crystal & system & theory & remark & result \\
\hline
isolated neutral K–Zr diatomic system & lowest-energy spin-unrestricted solution found & scalar-relativistic ωB97M-V & unlike r2SCAN's & net unpaired electron count at an internuclear distance of 0.25 Å 3; net unpaired electron count at an internuclear distance of 0.8 Å 1; net unpaired electron count at an internuclear distance of 1.2 Å 3 \\
isolated neutral Mn–I diatomic system & lowest-energy spin-unrestricted solution found & scalar-relativistic CCSD(T) & unlike r2SCAN's & net unpaired electron count at an internuclear distance of 1 Å 0.00 \\
Y–Y pair (neutral atoms, isolated) & lowest-energy spin-unrestricted solution found & scalar-relativistic CCSD(T) & unlike r2SCAN's & net unpaired electron count at an internuclear distance of 1.8 Å 0.00; net unpaired electron count at an internuclear distance of 2.4 Å 0.00 \\
an isolated pair of neutral Nb and Lu atoms & lowest electronic state found, spin-unrestricted & scalar-relativistic MP2 & less sure, as one determinant describes the pair poorly; unlike r2SCAN's & net unpaired electron count at an internuclear distance of 2.2 Å 6 \\
an isolated pair of neutral Mg and Tc atoms & lowest electronic state found, spin-unrestricted & scalar-relativistic r²SCAN & - & net unpaired electron count at an internuclear distance of 0.5 Å 1; net unpaired electron count at an internuclear distance of 0.6 Å 1; net unpaired electron count at an internuclear distance of 0.8 Å 3; net unpaired electron count at an internuclear distance of 1 Å 1; net unpaired electron count at an internuclear distance of 1.1 Å 1; net unpaired electron count at an internuclear distance of 1.2 Å 1 \\
an isolated pair of neutral F and Ta atoms & lowest electronic state found, spin-unrestricted & scalar-relativistic LDA & unlike r2SCAN's & net unpaired electron count at an internuclear distance of 0.9 Å 2; net unpaired electron count at an internuclear distance of 1 Å 2; net unpaired electron count at an internuclear distance of 1.1 Å 2; net unpaired electron count at an internuclear distance of 1.2 Å 2; net unpaired electron count at an internuclear distance of 1.3 Å 2; net unpaired electron count at an internuclear distance of 1.4 Å 2 \\
isolated neutral Rh–Pd diatomic system & lowest-energy spin-unrestricted solution found & scalar-relativistic Hartree-Fock & unlike r2SCAN's & net unpaired electron count at an internuclear distance of 0.45 Å 7; net unpaired electron count at an internuclear distance of 0.5 Å 7; net unpaired electron count at an internuclear distance of 0.6 Å 3; net unpaired electron count at an internuclear distance of 0.7 Å 3 \\
an isolated pair of neutral O and Zr atoms & lowest electronic state found, spin-unrestricted & scalar-relativistic r²SCAN & - & net unpaired electron count at an internuclear distance of 0.45 Å 2; net unpaired electron count at an internuclear distance of 0.5 Å 2; net unpaired electron count at an internuclear distance of 0.6 Å 2; net unpaired electron count at an internuclear distance of 0.9 Å 2; net unpaired electron count at an internuclear distance of 1 Å 2; net unpaired electron count at an internuclear distance of 1.1 Å 2 \\
isolated neutral S–Bi diatomic system & lowest-energy spin-unrestricted solution found & scalar-relativistic r²SCAN & - & net unpaired electron count at an internuclear distance of 0.7 Å 1; net unpaired electron count at an internuclear distance of 0.8 Å 1; net unpaired electron count at an internuclear distance of 0.9 Å 1; net unpaired electron count at an internuclear distance of 1 Å 1; net unpaired electron count at an internuclear distance of 1.1 Å 1; net unpaired electron count at an internuclear distance of 1.2 Å 1 \\
isolated neutral Ti–Re diatomic system & lowest-energy spin-unrestricted solution found & scalar-relativistic LDA & unlike r2SCAN's & net unpaired electron count at an internuclear distance of 0.35 Å 1 \\
isolated neutral C–Au diatomic system & lowest-energy spin-unrestricted solution found & scalar-relativistic LDA & unlike r2SCAN's & net unpaired electron count at an internuclear distance of 0.5 Å 1 \\
an isolated pair of neutral Kr and Sb atoms & lowest electronic state found, spin-unrestricted & scalar-relativistic Hartree-Fock & unlike r2SCAN's & net unpaired electron count at an internuclear distance of 0.5 Å 3 \\
isolated neutral Ar–Bi diatomic system & lowest-energy spin-unrestricted solution found & scalar-relativistic ωB97M-V & unlike r2SCAN's & net unpaired electron count at an internuclear distance of 0.5 Å 1 \\
isolated neutral Rh–Te diatomic system & lowest-energy spin-unrestricted solution found & scalar-relativistic r²SCAN & - & net unpaired electron count at an internuclear distance of 1.6 Å 1; net unpaired electron count at an internuclear distance of 1.8 Å 1; net unpaired electron count at an internuclear distance of 2 Å 3; net unpaired electron count at an internuclear distance of 2.2 Å 3 \\
isolated neutral I–Tl diatomic system & lowest-energy spin-unrestricted solution found & scalar-relativistic r²SCAN & - & net unpaired electron count at an internuclear distance of 0.9 Å 0.00; net unpaired electron count at an internuclear distance of 1 Å 0.00; net unpaired electron count at an internuclear distance of 1.1 Å 0.00; net unpaired electron count at an internuclear distance of 1.2 Å 0.00; net unpaired electron count at an internuclear distance of 1.3 Å 0.00; net unpaired electron count at an internuclear distance of 1.4 Å 0.00 \\
isolated neutral La–Bi diatomic system & lowest-energy spin-unrestricted solution found & scalar-relativistic MP2 & unlike r2SCAN's & net unpaired electron count at an internuclear distance of 0.7 Å 4; net unpaired electron count at an internuclear distance of 1 Å 0.00 \\
an isolated pair of neutral Sc and Os atoms & lowest electronic state found, spin-unrestricted & scalar-relativistic ωB97M-V & unlike r2SCAN's & net unpaired electron count at an internuclear distance of 0.3 Å 1 \\
isolated neutral Rb–Y diatomic system & lowest-energy spin-unrestricted solution found & scalar-relativistic PBE0 & unlike r2SCAN's & net unpaired electron count at an internuclear distance of 0.3 Å 2; net unpaired electron count at an internuclear distance of 1.2 Å 2; net unpaired electron count at an internuclear distance of 1.3 Å 2; net unpaired electron count at an internuclear distance of 1.4 Å 2; net unpaired electron count at an internuclear distance of 1.5 Å 2 \\
an isolated pair of neutral Rb and Pb atoms & lowest electronic state found, spin-unrestricted & scalar-relativistic r²SCAN & - & net unpaired electron count at an internuclear distance of 0.8 Å 1; net unpaired electron count at an internuclear distance of 0.9 Å 1; net unpaired electron count at an internuclear distance of 1 Å 1; net unpaired electron count at an internuclear distance of 1.1 Å 1; net unpaired electron count at an internuclear distance of 1.2 Å 1; net unpaired electron count at an internuclear distance of 1.3 Å 1 \\
an isolated pair of neutral B and Al atoms & lowest electronic state found, spin-unrestricted & scalar-relativistic r²SCAN & - & net unpaired electron count at an internuclear distance of 0.7 Å 2; net unpaired electron count at an internuclear distance of 0.8 Å 2; net unpaired electron count at an internuclear distance of 0.9 Å 2; net unpaired electron count at an internuclear distance of 1 Å 2; net unpaired electron count at an internuclear distance of 1.1 Å 2; net unpaired electron count at an internuclear distance of 1.2 Å 2 \\
isolated neutral Se–Bi diatomic system & lowest-energy spin-unrestricted solution found & scalar-relativistic r²SCAN & - & net unpaired electron count at an internuclear distance of 0.8 Å 1; net unpaired electron count at an internuclear distance of 0.9 Å 1; net unpaired electron count at an internuclear distance of 1 Å 1; net unpaired electron count at an internuclear distance of 1.1 Å 1; net unpaired electron count at an internuclear distance of 1.2 Å 1; net unpaired electron count at an internuclear distance of 1.3 Å 1 \\
an isolated pair of neutral Al and Ca atoms & lowest electronic state found, spin-unrestricted & scalar-relativistic r²SCAN & - & net unpaired electron count at an internuclear distance of 1 Å 3; net unpaired electron count at an internuclear distance of 1.1 Å 3; net unpaired electron count at an internuclear distance of 1.2 Å 1; net unpaired electron count at an internuclear distance of 1.3 Å 1; net unpaired electron count at an internuclear distance of 1.4 Å 1; net unpaired electron count at an internuclear distance of 1.5 Å 1 \\
isolated neutral Al–Ba diatomic system & lowest-energy spin-unrestricted solution found & scalar-relativistic MP2 & unlike r2SCAN's & net unpaired electron count at an internuclear distance of 0.4 Å 1 \\
isolated neutral La–Lu diatomic system & lowest-energy spin-unrestricted solution found & scalar-relativistic Hartree-Fock & unlike r2SCAN's & net unpaired electron count at an internuclear distance of 2.2 Å 4 \\
isolated neutral Ti–La diatomic system & lowest-energy spin-unrestricted solution found & scalar-relativistic r²SCAN & spin-contaminated, so the true ground state's may differ & net unpaired electron count at an internuclear distance of 0.45 Å 3; net unpaired electron count at an internuclear distance of 2.2 Å 3 \\
isolated neutral Cu–Bi diatomic system & lowest-energy spin-unrestricted solution found & scalar-relativistic r²SCAN & - & net unpaired electron count at an internuclear distance of 0.45 Å 0.00; net unpaired electron count at an internuclear distance of 0.5 Å 0.00; net unpaired electron count at an internuclear distance of 0.6 Å 0.00; net unpaired electron count at an internuclear distance of 0.7 Å 0.00; net unpaired electron count at an internuclear distance of 0.8 Å 0.00; net unpaired electron count at an internuclear distance of 0.9 Å 0.00 \\
isolated neutral Mg–Au diatomic system & lowest-energy spin-unrestricted solution found & scalar-relativistic r²SCAN & - & net unpaired electron count at an internuclear distance of 1.2 Å 1; net unpaired electron count at an internuclear distance of 1.3 Å 1; net unpaired electron count at an internuclear distance of 1.4 Å 1; net unpaired electron count at an internuclear distance of 1.5 Å 1; net unpaired electron count at an internuclear distance of 1.6 Å 1; net unpaired electron count at an internuclear distance of 1.8 Å 1 \\
isolated neutral Ta–Tl diatomic system & lowest-energy spin-unrestricted solution found & scalar-relativistic r²SCAN & - & net unpaired electron count at an internuclear distance of 2 Å 6; net unpaired electron count at an internuclear distance of 2.2 Å 6; net unpaired electron count at an internuclear distance of 2.4 Å 6; net unpaired electron count at an internuclear distance of 2.6 Å 4 \\
isolated neutral He–Pt diatomic system & lowest-energy spin-unrestricted solution found & scalar-relativistic CCSD(T) & unlike r2SCAN's & net unpaired electron count at an internuclear distance of 1.8 Å 0.00 \\
isolated neutral P–Ca diatomic system & lowest-energy spin-unrestricted solution found & scalar-relativistic r²SCAN & - & net unpaired electron count at an internuclear distance of 1.6 Å 1; net unpaired electron count at an internuclear distance of 1.8 Å 1; net unpaired electron count at an internuclear distance of 2 Å 1; net unpaired electron count at an internuclear distance of 2.2 Å 1 \\
an isolated pair of neutral Be and Xe atoms & lowest electronic state found, spin-unrestricted & scalar-relativistic r²SCAN & - & net unpaired electron count at an internuclear distance of 0.4 Å 2; net unpaired electron count at an internuclear distance of 0.45 Å 2; net unpaired electron count at an internuclear distance of 0.5 Å 0.00; net unpaired electron count at an internuclear distance of 0.6 Å 2; net unpaired electron count at an internuclear distance of 0.7 Å 2; net unpaired electron count at an internuclear distance of 0.8 Å 2 \\
an isolated pair of neutral Se and Zr atoms & lowest electronic state found, spin-unrestricted & scalar-relativistic r²SCAN & - & net unpaired electron count at an internuclear distance of 1.3 Å 4; net unpaired electron count at an internuclear distance of 1.4 Å 4; net unpaired electron count at an internuclear distance of 1.5 Å 2; net unpaired electron count at an internuclear distance of 1.6 Å 2; net unpaired electron count at an internuclear distance of 1.8 Å 2; net unpaired electron count at an internuclear distance of 2 Å 2 \\